Simulation summary

Ti3Ni4 (space group R-3), Pt incorporated on the Ti sublattice, 1 out of 12
functional: DFT-HSE06
electronic DOS in a window of about ±0.4 eV centered on the Fermi energy: 0.505 states/eV per atom

Cr (space group Pm-3n), Hf substituting for Cr (14-fold site), 1 in 32
functional: DFT-PBEsol
electronic DOS in a window of about ±0.4 eV centered on the Fermi energy: 0.828 states/eV per atom

Ti3Co4Cu (space group R-3m)
functional: DFT-r2SCAN
electronic DOS in a window of about ±0.4 eV centered on the Fermi energy: 0.728 states/eV per atom

MgRu4FeGa2 (space group P4/mmm)
functional: DFT-r2SCAN
remark: not the ground state
electronic DOS in a window of about ±0.4 eV centered on the Fermi energy: 0.787 states/eV per atom
spin polarization P close to the Fermi level: 20.67 %
highest spin moment of any atom: 2.767 μ_B

AgCu2I4 (space group I-4), neutral Cu-on-Ag antisite, 35-atom supercell
functional: r²SCAN-L
electronic DOS in a window of about ±0.4 eV centered on the Fermi energy: 0.819 states/eV per atom

Ti2SiAs3 (space group P-4m2), neutral As-on-Si antisite, 48-atom cell
functional: r²SCAN+SOC
electronic DOS in a window of about ±0.4 eV centered on the Fermi energy: 0.317 states/eV per atom

ditantalum silicide (Ta2Si) (space group I4/mcm), Pt incorporated on the Ta sublattice, 1 out of 16
functional: DFT-HSE06
electronic DOS in a window of about ±0.4 eV centered on the Fermi energy: 0.416 states/eV per atom

NiAl5 (space group I4/mcm)
functional: vdW-DF-cx
electronic DOS in a window of about ±0.4 eV centered on the Fermi energy: 0.287 states/eV per atom

Pd5Au2Cu (space group I4/mmm)
functional: r²SCAN+SOC
electronic DOS in a window of about ±0.4 eV centered on the Fermi energy: 0.969 states/eV per atom

Mg3Zn2 (space group C2/m), Cu substituting for Zn, 1 in 12
functional: DFT-PBEsol
electronic DOS in a window of about ±0.4 eV centered on the Fermi energy: 0.311 states/eV per atom

Zr3TiN4 (space group I4/mmm), C incorporated on the N sublattice (next to 1 Ti and 5 Zr), 1 out of 16
functional: BEEF-vdW
electronic DOS in a window of about ±0.4 eV centered on the Fermi energy: 0.404 states/eV per atom

Ti3VC2P2 (space group P3m1), neutral P-on-C antisite (next to 3 Ti and 3 V), 32-atom supercell
functional: SCAN+rVV10
electronic DOS in a window of about ±0.4 eV centered on the Fermi energy: 0.381 states/eV per atom